Simulation summary

Pm-3m CoGa(110) on P-1 Mg2V2O7(001) / r²SCAN+rVV10 (remark: this method failed a lab check: work of separation) / work of separation 0.57 J/m²
Cu₂SiS₃(010)/cesium hydride (110) junction / r²SCAN+rVV10 / work of separation 0.72 J/m² / shortest distance across 1.50 Å / interface dipole 1.88 eV
Mo₃Al₂C(110)/magnesium stannide (110) junction / r²SCAN+rVV10 (remark: this method failed a lab check: work of separation) / work of separation 2.17 J/m²
hexagonal lanthanum(0001)/Nb₃Pt(111) junction / r²SCAN+rVV10 / work of separation 3.28 J/m² / shortest distance across 2.88 Å / contact potential -0.53 eV